formula; method; remark; Ead, free-atom reference (negative for exothermic adsorption) [eV]
single Al atom adsorbed on Cu(111) at a biaxial strain of −1.5%; PBEsol; the same calculation in r2SCAN+rVV10 missed its lab check on metal adatoms; -3.333